According to HSE06 hybrid DFT, the Sn<sub>Mg</sub> defect in rutile magnesium difluoride (remark: the host's gap may be too narrow) has a transition level above valence band (0/-1) of 9.10 eV and a transition level below conduction band (0/-1) of 0.37 eV.
At the r²SCAN+rVV10 level, selenium substituting for germanium in a free-standing black-phosphorus-like puckered GeSe monolayer (remark: such values missed their lab check) shows a transition level above valence band (+2/+1) of -0.57 eV, a transition level below conduction band (+2/+1) of 2.18 eV and a transition level relative to the vacuum level (+2/+1) of -5.56 eV.
At the r2SCAN meta-GGA level, the V<sub>Si</sub> defect in Si<sub>2</sub>N<sub>2</sub>O (disilicon dinitride oxide) [Cmc2<sub>1</sub>, orthorhombic] (spin state with total moment 1 μB for defect charge -3 and 0 μB for defect charge -4) (remark: an unsure charge correction; this method missed its lab check) shows a transition level above valence band (-3/-4) of 3.90 eV and a transition level below conduction band (-3/-4) of 1.73 eV.
According to HSE06 hybrid DFT, the Mg<sub>Si</sub>-H<sub>i</sub> associate in alpha-quartz silicon(IV) oxide (spin state with total moment 1 μB for defect charge +2 and 0 μB for defect charge +1) (remark: it has rearranged away from the named sites; the same atoms are lower as another defect) has a transition level above valence band (+2/+1) of 0.43 eV and a transition level below conduction band (+2/+1) of 7.39 eV.
According to r²SCAN with HSE06 band edges, the Ta<sub>Hf</sub> defect in HfO<sub>2</sub> (hafnium(IV) oxide) [Pca2<sub>1</sub>, orthorhombic] (remark: spin-orbit coupling matters here, and is left out; less sure for a partly filled d or f shell; an unsure finite-size correction; the host's gap may be too narrow; this method missed its lab check) has a transition level above valence band (-3/-5) of 5.51 eV and a transition level below conduction band (-3/-5) of 0.57 eV.
According to dielectric-dependent range-separated hybrid r²SCAN, substitutional C on one S site with an adjacent S vacancy on the opposite side of free-standing monolayer 2H-MoS<sub>2</sub> (remark: such values missed their lab check) has a transition level above valence band (+1/0) of 0.20 eV, a transition level below conduction band (+1/0) of 2.55 eV, a transition level relative to the vacuum level (+1/0) of -6.46 eV, a transition level above valence band (0/-1) of 2.06 eV, a transition level below conduction band (0/-1) of 0.69 eV and a transition level relative to the vacuum level (0/-1) of -4.60 eV.
At the r²SCAN+rVV10 + spin-orbit coupling level, interstitial S inside the layer in free-standing monolayer WSSe (Janus 2H) (remark: the same atoms are lower as another defect; such values missed their lab check) shows a transition level above valence band (0/-1) of 1.90 eV, a transition level below conduction band (0/-1) of -0.32 eV, a transition level relative to the vacuum level (0/-1) of -3.52 eV, a transition level above valence band (-1/-2) of 2.11 eV, a transition level below conduction band (-1/-2) of -0.53 eV and a transition level relative to the vacuum level (-1/-2) of -3.32 eV.
At the G0W0 from r²SCAN + r²SCAN relaxation energies level, the Pd<sub>Y</sub> defect in C-type yttrium sesquioxide (Wyckoff 8a site, 6-fold coordinated by O, mean neighbour distance 2.28 Å) (remark: less sure for a partly filled d or f shell; a charge may not be stable; the host's gap may be too narrow; not converged with the cell's size; not checked against measurements) shows a transition level above valence band (-2/-3) of 4.42 eV.
At the HSE06 hybrid DFT level, the Li<sub>Zn</sub>-V<sub>O</sub> associate in InGaZnO<sub>4</sub> (indium gallium zinc oxide) [P2/m, monoclinic] (cation-ordered structure, O site coordinated by 3 In + 1 Zn, average distance 2.12 Å, total magnetic moment 0 μB for q = +1 and 1 μB for q = 0, metastable configuration for q = +1) (remark: one charge is never the lowest (negative U)) shows a transition level above valence band (+1/0) of 2.87 eV and a transition level below conduction band (+1/0) of 0.15 eV.
At the HSE06 hybrid DFT level, the Ge<sub>C</sub>-V<sub>C</sub> associate in diamond (carbon) (spin state with total moment 1 μB for defect charge +1 and 2 μB for defect charge 0) shows a transition level above valence band (+1/0) of 0.38 eV and a transition level below conduction band (+1/0) of 4.92 eV.
At the DD-RSH-CAM level, interstitial H in 2H-MoSe2 [P63/mmc] (remark: a charge may not be stable; not checked against measurements) shows a transition level above valence band (0/-1) of 1.35 eV and a transition level below conduction band (0/-1) of 0.03 eV.
According to HISS, the Ge<sub>Si</sub>-V<sub>N</sub> associate in β-trisilicon tetranitride (N sublattice position coordinated by 3 Si atoms, mean separation 1.73 Å, total spin magnetization 0 μB (charge state +1), 1 μB (charge state 0), metastable state of the +1 defect) (remark: this method missed its lab check) has a transition level above valence band (+1/0) of 3.17 eV and a transition level below conduction band (+1/0) of 3.46 eV.
According to HSE06 hybrid DFT, P_S point defect in a free-standing Cairo-pentagonal PdS<sub>2</sub> monolayer (remark: a charge is only barely stable; such values missed their lab check) has a transition level above valence band (+1/0) of 0.10 eV, a transition level below conduction band (+1/0) of 2.09 eV and a transition level relative to the vacuum level (+1/0) of -6.11 eV.
In the lab, Si (Fd-3m) shows a defect level above the valence band of 0.346 eV (for Au, donor, substitutional). At the DD-r²SCAN level, the Au<sub>Si</sub> defect in diamond cubic elemental silicon [Fd-3m, cubic] (most favourable atomic arrangement for each defect charge) (remark: the spin is unsure) shows a transition level above valence band (+1/0) of 0.30 eV, a pressure coefficient of the transition level's height above the valence band (+1/0) of 0 meV/GPa and a pressure coefficient of the transition level's depth below the conduction band (+1/0) of -17 meV/GPa.
At the DD-RSH-CAM level, the Er<sub>Al</sub> defect in alpha-aluminum(III) oxide (remark: the host's gap may be too wide; the carriers may be the host's own; 4f levels left out) shows a transition level above valence band (+1/0) of 1.74 eV, a transition level below conduction band (+1/0) of 8.24 eV, a transition level above valence band (0/-2) of 9.48 eV and a transition level below conduction band (0/-2) of 0.50 eV.
According to PBEsol on r²SCAN geometries, an interstitial In in organosilicate glass (SiCOH) where methyl groups number one-third of the Si atoms (lowest-energy site per supercell, averaged over supercells) (remark: not checked against measurements; the glass is a bond-switching model) has a transition level above valence band (+1/0) of 4.28 eV.
According to DD-r²SCAN, the C<sub>Ge</sub>-V<sub>Ge</sub> associate in germanium-I (spin state with total moment 2 μB for defect charge -2 and 1 μB for defect charge -3) (remark: the spin is unsure; less sure for a partly filled level; depends on the cell's size) has a transition level above valence band (-2/-3) of 0.60 eV and a transition level below conduction band (-2/-3) of 0.11 eV.
At the rev-vdW-DF2 level, 4% biaxially tensile-strained free-standing ML 2H-WSe<sub>2</sub> containing one Se_W defect (remark: such values missed their lab check) shows a transition level above valence band (+1/0) of -0.17 eV, a transition level below conduction band (+1/0) of 1.26 eV, a transition level relative to the vacuum level (+1/0) of -5.59 eV, a transition level above valence band (0/-1) of 1.14 eV, a transition level below conduction band (0/-1) of -0.05 eV and a transition level relative to the vacuum level (0/-1) of -4.28 eV.
Experimentally, GaN (P63mc) has a defect level above the valence band of 0.48 eV (for Zn, acceptor, one of five Zn levels). Experimentally, GaN (wurtzite, P63mc) has a defect level above the valence band of 0.4 eV (for Zn, acceptor, Ga site). According to DD-r²SCAN, the Zn<sub>Ga</sub> defect in alpha-gallium mononitride (spin state with total moment 1 μB for defect charge 0 and 0 μB for defect charge -1) has a transition level above valence band (0/-1) of 0.59 eV and a transition level below conduction band (0/-1) of 3.10 eV.
According to r²SCAN with HSE06 band edges, the C<sub>Zr</sub> defect in monoclinic zirconium(IV) oxide (remark: a charge may not be stable; the host's gap may be too narrow) has a transition level above valence band (-1/-2) of 4.51 eV and a transition level below conduction band (-1/-2) of 0.69 eV.
At the DD-RSH-CAM level, Fe on B's site in BN [F-43m] (remark: less sure for a partly filled d or f shell; this method missed its lab check) shows a transition level above valence band (0/-1) of 4.01 eV and a transition level below conduction band (0/-1) of 2.53 eV.
According to dielectric-dependent range-separated hybrid r²SCAN, H_Se point defect in a free-standing Cairo-pentagonal PdSe<sub>2</sub> monolayer (remark: such values missed their lab check) has a transition level above valence band (+1/0) of 1.10 eV, a transition level below conduction band (+1/0) of 1.70 eV, a transition level relative to the vacuum level (+1/0) of -5.20 eV, a transition level above valence band (0/-1) of 1.50 eV, a transition level below conduction band (0/-1) of 1.30 eV and a transition level relative to the vacuum level (0/-1) of -4.80 eV.
According to r²SCAN with HSE06 band edges, the Ir<sub>Al</sub> defect in B3 aluminium arsenide (remark: spin-orbit coupling matters here, and is left out; less sure for a partly filled d or f shell) has a transition level above valence band (0/-1) of 1.59 eV and a transition level below conduction band (0/-1) of 0.49 eV.
At the dielectric-dependent range-separated hybrid r²SCAN level, single Sb adatom on a freestanding 1T-SnSe<sub>2</sub> monolayer (remark: such values missed their lab check) shows a transition level above valence band (+2/+1) of 0.44 eV, a transition level below conduction band (+2/+1) of 1.92 eV and a transition level relative to the vacuum level (+2/+1) of -6.60 eV.